Crystal; System; Method; Remark; Result
antipolar Pbca HfO₂ (210) slab in vacuum (12 cation layers); indexed on a 10.0 × 5.2 × 5.0 Å cell, bare; r2SCAN+rVV10; "the same calculation in HSE06 missed its lab check; the k-mesh can miss a band edge"; IP (bulk VBM, average of both sides) 6.40 eV
unsupported (001) nanosheet comprising 4 cationic layers of m-ZrO₂ (P21/c); bare; one-shot HSE06 on r2SCAN+rVV10 orbitals and geometries; "not checked against measurements; the k-mesh can miss a band edge"; "E_vac − E_VBM averaged over both surfaces 8.10 eV; electron affinity averaged over both surfaces 2.93 eV; computed band gap (counting any surface states) 5.2 eV"